LDA gives NiCoFe2B2 [#42] a formation enthalpy of -0.4 eV atom⁻¹.
PBE gives a 2D sheet of SnPb3O4 [#25] (2L) a computed band-gap energy of 1.5 eV.
LDA predicts that a 2D sheet of SnGeSb4Se8 [#12] (2L) (remark: doubtful: it includes the strain energy of another functional's geometry) has a cleavage energy of 0.2 J/m^2.
PBEsol predicts that tetragonal gamma-AlLiO2 has a unit-cell parameter a of 5.176 Å and a cell length c of 6.265 Å. In experiments on it, a = 5.169, c = 6.268 Å (γ, tetragonal).
PBE predicts that the HfSiC2(11-20) surface [#160] (9.9 Å slab) has an IP of 3.7 eV.
PBEsol predicts that the Pb3SeTe2(10-10) surface [#164] (15.5 Å slab) has an IP of 4.6 eV.
PBEsol gives the D019 SnNi3(0001) surface (6.3 Å slab) a WF of 4.8 eV.
r2SCAN predicts that a Re-for-Mo substitution in MoW2Si6 [#21] (sublattice concentration 1/4) has a unit-cell parameter a of 4.568 Å, a cell parameter along the b axis of 7.945 Å, a cell length c of 6.611 Å, an average nearest-neighbor distance at the 10-coordinate dopant site of 2.617 Å and a volumetric strain based on volume per atom of -0.104 %.